First-principles data

rutile TiO$_{2}$, biaxially strained by +1% in the (001) plane, cell otherwise fixed by DFT (PBEsol) => total energy per atom referenced to zero strain 2.847 meV/atom, average in-plane normal stress (+ tensile, − compressive) 4.450 GPa